Calculated properties

## ordered Sn0.5Ge0.25Si0.25 [I-42d], Ge(Sn)^×, supercell size: 32 atoms
HSE06 results
theoretical widest gap near the Fermi level: 0.469 eV
theoretical gap between filled and empty levels: 0.469 eV

## HfCr3Zn2N2 [Cm]
MACE-MPA-0 (machine-learned potential) results
volume: 12.1 Å³ per atom